DFT results

Formula	Symmetry	Case	Functional	Remark	Result
trigonal NiCuAl4 (10-10) surface	P-3m1, trigonal	film 7.3 angstroms in thickness	r²SCAN	-	mean NN distance 2.427 Å; slab thickness d between the centres of the outermost atoms 6.885 Å; shortest interatomic distance d_min 2.363 Å
cubic HfNbCr4	F-43m, cubic	vanadium substituting for chromium, substituted fraction x = 1/16	r²SCAN	-	mean density of states in a window of roughly ±0.4 eV centred on EF 0.611 states/eV per atom
rhombohedral Ta4C2N	R-3m, rhombohedral	-	PBEsol	-	volume 12.1 Å³/atom
Mg5ZnGa4	P4/mmm	(110) surface, 4.7 Å film	HSE06	-	mean density of states in a window of roughly ±0.2 eV centred on EF 0.273 states/eV per atom
triclinic HgTlF6	P-1, triclinic	-	rev-vdW-DF2	-	volume 15.8 Å³/atom
tetragonal MnRh5Se8	I-4m2, tetragonal	-	WC	-	mean density of states in a window of roughly ±0.4 eV centred on EF 0.517 states/eV per atom; spin polarization P close to the Fermi level 5.64 %; highest spin moment of any atom 3.226 Bohr magnetons
tetragonal Sr4PbSe5	I4/m, tetragonal	neutral vacancy on the strontium sublattice, 30-atom supercell, referenced to the pure elements	r²SCAN	-	defect formation energy 6.92 eV
CaF2	Fm-3m	-	LDA	-	median ħω of optical transitions 12.37 eV
K4H3F	Pm-3m	-	r²SCAN	-	a-axis length 5.533 Å
cubic Laves phase TaCr2	-	ruthenium substituting for chromium, substituted fraction x = 1/16	r²SCAN-L	doubtful: it includes the strain energy of another functional's geometry	energy of substitution -0.03 eV
rhombohedral MnFeBr4	R-3m, rhombohedral	selenium substituting for bromine (next to 3 Mn), substituted fraction x = 1/16	r²SCAN	-	spin polarization P close to the Fermi level -29.59 %; net spin magnetization integrated over the cell 35.29 Bohr magnetons; highest spin moment of any atom 4.586 Bohr magnetons
rhombohedral Sr2CuO2Cl	R-3m, rhombohedral	nitrogen substituting for oxygen, substituted fraction x = 1/8	r²SCAN+D4	-	energy of substitution 4.86 eV